Calculated properties

| crystal | symmetry | case | theory | E_surf [J m-2] |
|---|---|---|---|---|
| BaMg9Ag2 | I41/amd | (211) face | r2SCAN meta-GGA | 0.83 |